Calculated properties

- copper germanate (C2/m): r²SCAN (remark: not the ground state) CBM effective mass 1.92 m0
- Cd5S4Se (I-4): r2SCAN+rVV10 CBM effective mass 0.14 m0
- InGa3Al8As12 (Cm): GGA-PBEsol CBM effective mass 0.08 m0
- MgVI4 (P2/m), sheet, 2 layers: rVV10 (remark: doubtful) CBM effective mass 1.05 m0
- neptunyl fluoride (R-3m), nanosheet, 2 monolayers: HISS CBM effective mass 6.51 m0
- Sr4Zn3HgO8 (R-3m): r²SCAN CBM effective mass 0.59 m0
- PbCd3Se4 (I-42m): SOGGA CBM effective mass 0.56 m0
- HgZn2SSe2 (I-4m2): AM05 CBM effective mass 0.06 m0
- barium aluminate (P21/m): GGA-PBEsol (remark: doubtful) CBM effective mass 1.34 m0
- ScIn2AlGaN5 (Cm): GGA-PBEsol CBM effective mass 0.23 m0
- AgCu2PSe4 (I-42m): r²SCAN CBM effective mass 0.09 m0
- RbAlSe2 (Ama2): r²SCAN CBM effective mass 0.32 m0